Computed values

| crystal | symmetry | theory | remark | result |
|---|---|---|---|---|
| rhombohedral PbSb2Te4 | R-3m | HSE06 + SOC | - | intrinsic a-axis conductivity normalised by the relaxation time τ at 300 K 0.066 ×10¹⁸ per Ω m s; intrinsic a-axis conductivity normalised by the relaxation time τ at 600 K 0.70 ×10¹⁸ per Ω m s; intrinsic a-axis conductivity normalised by the relaxation time τ at 900 K 2.3 ×10¹⁸ per Ω m s; intrinsic electrical conductivity in the c direction divided by the relaxation time at 300 K 0.0071 ×10¹⁸ per Ω m s; intrinsic electrical conductivity in the c direction divided by the relaxation time at 600 K 0.090 ×10¹⁸ per Ω m s; intrinsic electrical conductivity in the c direction divided by the relaxation time at 900 K 0.44 ×10¹⁸ per Ω m s |
| monoclinic Y4SnTe4 | C2/m | HSE06 + SOC | - | relaxation-time-normalized electrical conductivity of the undoped crystal along its most conductive axis at 300 K 25 ×10¹⁸ per Ω m s; relaxation-time-normalized electrical conductivity of the undoped crystal along its most conductive axis at 600 K 27 ×10¹⁸ per Ω m s; relaxation-time-normalized electrical conductivity of the undoped crystal along its most conductive axis at 900 K 32 ×10¹⁸ per Ω m s; undoped electrical conductivity over relaxation time along the second principal axis at 300 K 12 ×10¹⁸ per Ω m s; undoped electrical conductivity over relaxation time along the second principal axis at 600 K 13 ×10¹⁸ per Ω m s; undoped electrical conductivity over relaxation time along the second principal axis at 900 K 16 ×10¹⁸ per Ω m s |
| tetragonal PtTiO4 | I4_1md | r2SCAN + SOC | The undoped crystal's own electrons and holes change the coefficient by 10 μV/K or more up to 10¹⁹ per cm³ at 900 K, and the second set's often at heavier doping and lower temperature too. Those values hang on the gap, and on giving electrons and holes the same relaxation time. r2SCAN usually makes a gap too narrow. HSE06 gives these bands a gap of 2.34 eV | intrinsic a-axis conductivity normalised by the relaxation time τ at 600 K 0.00038 ×10¹⁸ per Ω m s; intrinsic a-axis conductivity normalised by the relaxation time τ at 900 K 0.018 ×10¹⁸ per Ω m s; intrinsic electrical conductivity in the c direction divided by the relaxation time at 600 K 0.00047 ×10¹⁸ per Ω m s; intrinsic electrical conductivity in the c direction divided by the relaxation time at 900 K 0.023 ×10¹⁸ per Ω m s |
| monoclinic SrAg2SnSe2S2 | C2 | HSE06 + SOC | - | relaxation-time-normalized electrical conductivity of the undoped crystal along its most conductive axis at 600 K 0.0011 ×10¹⁸ per Ω m s; relaxation-time-normalized electrical conductivity of the undoped crystal along its most conductive axis at 900 K 0.029 ×10¹⁸ per Ω m s; undoped electrical conductivity over relaxation time along the second principal axis at 600 K 0.00084 ×10¹⁸ per Ω m s; undoped electrical conductivity over relaxation time along the second principal axis at 900 K 0.022 ×10¹⁸ per Ω m s; undoped electrical conductivity normalised by relaxation time τ (third principal axis, 600 K) 0.00043 ×10¹⁸ per Ω m s; undoped electrical conductivity normalised by relaxation time τ (third principal axis, 900 K) 0.011 ×10¹⁸ per Ω m s |